## MoTi2C2Si (P-6m2, hexagonal)
r²SCAN+D3(BJ)-ATM results
formation energy: -0.75 eV per atom